Within PBEsol ΔSCF on r²SCAN+rVV10 geometries, a surface Al atom (bonded to 4 O and 2 F; 2.7 Å below the surface's top heavy atom) of F/a-Al₂O₃ at 7.2 F atoms nm⁻² (remark: its lab check passed, but had no case like this; one small patch, and a learned potential made the glass; the surface is metastable, as it has a lower form; its calibration, in a metal, may not carry over) is found to have an Al 2p3/2 binding energy (referenced to the vacuum level, calibrated to one measured line) of 81.63 eV.